Crystal & Space group & System & Method & Remark & E_f [eV] \\
\hline
FePCl & Pmn2_1 & point defect Fe_i^0, 24-atom supercell, elemental reference states & GGA-PBEsol & doubtful: it includes the strain energy of another functional's geometry & 0.29 \\
wurtzite HgTe & P6_3mc & point defect Va_Te^0, Hg-rich environment, 36 atoms per supercell & PET-OMat-S (machine-learned potential) & - & 1.49 \\
β-Ge3N4 & P63/m & neutral N vacancy (site 1 of 2), 28-atom cell, Ge-rich & GGA-PBEsol & - & 2.35 \\
rhombohedral Sb2Se3 & - & point defect H_i^0, Se-rich environment, 35 atoms per supercell & PET-OMAD-S+D3(BJ) (machine-learned potential) & - & 0.62 \\